Simulation summary

ωB97M-V//PBE0-D3(BJ) gives the gas-phase reaction Pb(OEt)4 → Pb(OEt)3 + OEt (remark: not checked against measurements) a bond dissociation enthalpy, ΔH_298 of 188.5 kJ/mol, a ΔG_rxn at 298 K and 1 bar of 127 kJ/mol, a ΔG_rxn at 500 K and 1 bar of 83 kJ/mol and a ΔG_rxn at 700 K and 1 bar of 39 kJ/mol.
rev-vdW-DF2 gives RuCp2 adsorbed on Ru(0001) precovered with 7.5 H per nm² (in-plane cell area 1.59 nm²) a minimum adsorbate–surface C–Ru distance of 2.38 angstrom, a largest Ru-C bond length inside the adsorbate of 2.21 angstrom and a largest C-C bond length inside the adsorbate of 1.46 angstrom.
rev-vdW-DF2 gives NiCp adsorbed on Al/Ni-terminated NiAl(110) precovered with 2.1 I per nm² (in-plane cell area 0.94 nm²) a minimum Ni-Ni bond length between adsorbate and surface of 2.41 angstrom, a minimum adsorbate–surface Ni–Al distance of 2.46 angstrom, a Ni–C bond length in the adsorbate of 2.11 angstrom and a d_C–C of the adsorbed species of 1.43 angstrom.
ωB97M-V//r2SCAN+rVV10 predicts that the reaction ZnBr* + F* + SiBr4(g) → ZnBr2* + SiFBr3(g) at a top Zn atom (originally bonded to 5 F) on ZnF2(110) (surface area of 1.65 nm² per cell) (remark: not checked against measurements) has a reaction energy of the ligand's uptake of -0.86 eV.
HSE06 on r2SCAN geometries predicts that an In atom (bonded to 6 O; 3.65 Å from the defect) at an O vacancy (charge 0; the missing O was bonded to 2 In, 1 Ga and 1 Zn; nearest metals In at 1.4 Å, Ga at 1.7 Å, Zn at 2.5 Å, In at 2.5 Å and In at 3.7 Å) in amorphous In-Ga-Zn-O (In:Ga:Zn = 3:1:1) (remark: such values missed their lab check, which had only other elements; a learned potential made the glass) has a ¹¹⁵In quadrupole coupling C_Q (eQV_zz/h) of 108 MHz.
LC-ωPBE-D3(BJ)/SMD//B3LYP-D4 predicts that aqueous Ga-O scission with H3PO4 as the etching species (Ga(OH)F(H2O)-OGa(OH)2(H2O) cluster for Ga2O3) (extra explicit waters: 3, etchant: 1 M, path: new group binds to the metal first) (remark: this method missed its lab check; includes the metal's uptake of water; the metal may hold too few waters; forms with a further bridge, which can be much lower, were left out) has a reactant-complex free energy at 25 °C, referenced to the free reactants of -3.0 kJ/mol, a relative Gibbs energy of TS1 (Ga-O bond forming and H transfer, 25 °C, separated reactants taken as zero) of 10.9 kJ/mol, a Gibbs energy with respect to the infinitely separated reactants of the intermediate with the bond intact and a new group other than water coordinated to the metal at 25 °C of -46.7 kJ/mol, a relative free energy of TS2 at 25 °C (Ga-O cleavage, separated reactants taken as zero) of -0.3 kJ/mol and a ΔG of the product complex vs. separated reactants (25 °C) of -13.8 kJ/mol.
HSE06 (partly with r2SCAN force constants) + T-matrix and Boltzmann transport gives the point defect Mo(C) in C [Fd-3m, #227] (charge q = 0, 2S = 2, n_def = 1×10²⁰ cm⁻³) (remark: the same calculation in r2SCAN missed its lab check; leaves out scattering by the defect's spin or reorientation; from a small supercell, whose images affect the defect strongly) a mean phonon-defect scattering rate at 4 THz (force-constant perturbation only) of 0.66 ns⁻¹, a mean phonon-defect scattering rate at 6 THz (force-constant perturbation only) of 4.0 ns⁻¹, a mean phonon-defect scattering rate at 8 THz (force-constant perturbation only) of 19 ns⁻¹, a mean phonon-defect scattering rate at 12 THz (force-constant perturbation only) of 350 ns⁻¹, a mean phonon-defect scattering rate at 16 THz (force-constant perturbation only) of 170 ns⁻¹ and a mean phonon-defect scattering rate at 24 THz (force-constant perturbation only) of 120 ns⁻¹.
r2SCAN meta-GGA gives the IDB* inversion domain boundary on (10-10) in GaN [P63mc, #186] (3% out-of-plane tensile strain, with work against the resulting constant stress counted in the energy, periodic array with 32 Å spacing) (remark: not checked against measurements) a theoretical bandgap of the fault-free crystal of 2.111 eV.
PBE0-D3(BJ) predicts that gaseous GeMe3I has a coordination bond length Ge-C, central atom to ligand of 1.941 angstrom, a coordination bond length Ge-I, central atom to ligand of 2.548 angstrom, an IAO partial charge of the central Ge atom of 0.91 e and a Bader charge of the central Ge atom of 1.51 e.
optB88-vdW//rev-vdW-DF2 predicts that the reaction Rh(acac)2* → Rh(CH3C(O)CHC(CH2)O)(acac)* + H* on Si-terminated MnP-type RhSi(011) (axes b < a < c) (acac: acetylacetonate) (remark: the same calculation in rev-vdW-DF2 missed its lab check) has an activation energy from the adsorbed reactant of 0.85 eV.
optB88-vdW//rev-vdW-DF2 predicts that the reaction OSiO* → SiO* + O* on Ru/Si-terminated CsCl-type RuSi(110) (remark: not checked against measurements; the surface itself rearranges; a pose that displaces a surface atom is lower) has a ΔE_rxn (species adsorbed separately) of 1.05 eV.
r2SCAN meta-GGA gives Ge [Fd-3m, #227] ((111)[11-2] shear superimposed on a constant hydrostatic tensile stress of 2 GPa, other stress components relaxed, stress and strain relative to the hydrostatic state) (remark: on a k-mesh that may miss the band edges) a theoretical band-gap energy under 38.5% shear deformation of 0.00 eV and a theoretical band-gap energy under 42% shear deformation of 0.00 eV.
B2GP-PLYP-D3(BJ)//ωB97X-D3(BJ) gives SH⁻ formation via La atom loss upon electron attachment to gas-phase La(SH) (remark: not checked against measurements; spin-contaminated; an atom's spin-orbit lowering may be too small) a thermodynamic threshold (T = 0 K) of 1.73 eV.
r2SCAN+rVV10 gives a Cl atom (bonded to P; one of 3 alike) of gaseous phosphoryl chloride (POCl3) (isolated molecule) a Cl–P bond length of 2.00 angstrom.
r2SCAN+rVV10 predicts that a freestanding Hf0.5Zr0.5O2 membrane with (010) faces and 6 cation layers, derived from the polar oIII polymorph (Pca2_1) (polar axis c, Hf and Zr in alternate planes, with 1 × (3 O replaced by 2 N) on each face per 27 Å² cell) (remark: not checked against measurements) has a cation interlayer distance d_1,2, counted from the higher-vacuum-level face of 2.296 angstrom, a cation interlayer distance d_2,3, counted from the higher-vacuum-level face of 2.680 angstrom, a cation interlayer distance d_3,4, counted from the higher-vacuum-level face of 2.332 angstrom, a cation interlayer distance d_4,5, counted from the higher-vacuum-level face of 2.689 angstrom and a cation interlayer distance d_5,6, counted from the higher-vacuum-level face of 2.114 angstrom.
optB88-vdW//rev-vdW-DF2 gives the reaction Si2* → 2 Si* on Ni-terminated δ-Ni2Si(100) (axes b < a < c) (remark: the same calculation in rev-vdW-DF2 missed its lab check; the saddle has no imaginary mode on a rigid slab) an activation energy from the adsorbed reactant of 0.34 eV.
LAK + Boltzmann transport with a constant relaxation time predicts that skutterudite Ru4Sb12Sr (r2SCAN-relaxed structure) (remark: the same calculation in r2SCAN missed its lab check on Hall coefficients for a constant mean free path; may not be converged) has an ordinary low-field Hall coefficient RH at 295 K (negative for electrons) of 0.623 ×10⁻¹⁰ m³/C.
optB88-vdW//rev-vdW-DF2 predicts that CH3NN adsorbed on Pt(111) (remark: the same calculation in rev-vdW-DF2 missed its lab check) has a formation energy taking CH4(g), NH3(g) and H2(g) as reference states of 2.23 eV.
ωB97M-V//PBE0-D3(BJ) gives the gas-phase reaction TeBr2 + NH3 → TeBr(NH2) + HBr (remark: not checked against measurements) a molar enthalpy of reaction, Δ_rH_m, at 298 K of 54.4 kJ/mol, a ΔG_rxn at 298 K and 1 bar of 55 kJ/mol, a ΔG_rxn at 500 K and 1 bar of 54 kJ/mol and a ΔG_rxn at 700 K and 1 bar of 53 kJ/mol.
r2SCAN meta-GGA gives interstitial O in amorphous In-Ga-Zn oxide (In:Ga:Zn = 1:3:2) (at a site where it rests at charge 0 as a peroxide ion, with O bonded to Ga at 1.89 Å, In at 2.13 Å, and O bonded to Ga at 1.93 Å, In at 2.55 Å) (remark: a learned potential made the glass; not checked against measurements, and a related check on crystals missed; the RPA puts such levels lower in energy; one site in one model) a transition level ε(0/2−) measured down from the CBM of 1.07 eV.
HISS gives W on In's site with added H near the interface of amorphous HfO2 on amorphous In3GaZn2O8 (6.6 Å into the amorphous In3GaZn2O8 from interface 1) (remark: one site in one model; shallow levels aren't counted) a stable charge state at the VBM of amorphous In3GaZn2O8 of 4 e and a thermodynamically stable charge state for EF at the a-In3GaZn2O8 CBM of 3 e.
r2SCAN meta-GGA predicts that Cl on O's site in amorphous In-Zn oxide (In:Zn = 1:2) (at an O site originally bonded to Zn at 1.92 Å, Zn at 1.99 Å, Zn at 2.08 Å, In at 2.10 Å, Fermi level at the conduction band minimum, against ½Cl2 and ½O2) (remark: a learned potential made the glass; not checked against measurements; one site in one model; the ion has left its site, so it's more like an interstitial near a neutral vacancy; in a larger cell the conduction band may take its electrons) has an E_f (q = -1) of 4.28 eV.
PBEsol on HSE06 geometries predicts that the point defect Zn(Si) in N2OSi2 [Cmc21, #36] (charge -1, spin 1/2, about C1 symmetry, nucleus: N with 3 Si at 1.72 to 1.73 Å, 2.72 Å from the atom with the most spin) has a ¹⁴N isotropic hyperfine coupling constant of 0.78 MHz, an axial part b of the ¹⁴N hyperfine interaction (A∥ = a_iso + 2b) of 2.81 MHz, a CQ(¹⁴N) of -1.73 MHz and a net unpaired spin inside the atomic Voronoi polyhedron of 0.054 electrons.
transition-state theory on HSE06-D3(BJ)//r2SCAN+rVV10 predicts that the reaction N-H* + SiH4 → N-SiH3* + H2 on a-Si3N4 surface bearing 4.3 NH2 groups and 4.3 NH groups per nm² (1.16 nm² periodic slab, gas held at 10 Pa) (remark: not checked against measurements; its edge-sharing tetrahedra may be unusually reactive; one patch of a glass that a learned potential made; the slab has a lower form) has an Arrhenius activation energy for product desorption into the gas phase at 250 °C of 0.02 eV and a base-10 logarithm of the product desorption rate constant in s⁻¹ at 250 °C of 12.4.